According to DFT-HSE06, elpasolite K2NaCrF6(110) surface (t_film = 11.7 Å) has a magnetization M of 0.30 Bohr magnetons per atom.
At the vdW-DF3-opt1 level, ScCu5 in F-43m shows a DOS within ~0.4 eV of EF of 0.534 states/eV per atom.
According to rev-vdW-DF2, Tc substituting for Re in Ba2CaReO6 in I4/m (1 in 4) has a DOS within ~0.4 eV of EF of 0.442 states/eV per atom.
At the PET-OMAD-S (machine-learned potential) level, MoIr3Al2 in P4/mmm shows a cell volume per atom of 13.8 A^3/atom.
At the DFT-PBEsol level, Vac_S^{0} in CsVS2O8 in P-3 (supercell size: 36 atoms) shows a mean outward relaxation of the nearest neighbours around the defect of 0.347 Å and a displacement d_max of the most displaced host atom of 0.657 Å.
At the DFT-PBEsol level, TaTe2Br2 in C2/m shows a lattice constant a of 6.638 Å, a b lattice parameter of 12.31 Å, a lattice parameter c of 7.417 Å, a density ρ of 7.234 g/cm^3, a mean NN distance of 2.730 Å and a conventional unit cell angle β of 115.5 °.
At the WC level, Mg_Zr^{0} in MgZrCu4 in F-43m (24-atom simulation cell, with respect to the elemental phases) (remark: doubtful: it includes the strain energy of another functional's geometry) shows a formation energy of 0.02 eV.
At the DFT-r2SCAN level, Pd2AuSn4(110) surface in C2/m (t_film = 11.2 Å) shows a calculated band gap Eg of 0.00 eV.
At the MS-PBEl level, NiBi(100) surface in Cmcm (t_film = 5.5 Å) (remark: doubtful: it includes the strain energy of another functional's geometry) shows a surface energy σ of 0.79 J/m².
At the DFT-PBEsol level, V_Cu^{0} in Ca5Cu2Cd in I4/mcm (supercell size: 32 atoms) shows a DOS within ~0.4 eV of EF of 0.757 states/eV per atom.
At the optB88-vdW level, AlCoNiCu in Pmmm shows a magnetization M of 0.18 Bohr magnetons per atom.
According to DFT-HSE06, ordered Si0.5Ge0.5(001) surface in P4122 (slab thickness 6.9 Å, H-passivated) has a calculated smallest direct gap of 2.607 eV.
According to DFT-HSE06, ZrTi2Te6 in P-31m (remark: doubtful: it includes the strain energy of another functional's geometry) has a ΔEf of -0.90 eV atom⁻¹.
According to WC, a (100) film of YZrGe (slab thickness of about 8 Å, indexed in the ordered cell, Y atoms nearest the surface replaced with La) has a calculated band gap Eg of 0.00 eV.
According to HISS, a (100) film of HfRhSi (approximately 13 Å thick, with Ti on the outermost Hf sites) has an electron work function of 3.19 eV.
According to DFT-PBEsol, FeRh2Al3(110) surface in P4/mmm (t_film = 6.2 Å) has a surface energy σ of 2.28 J/m².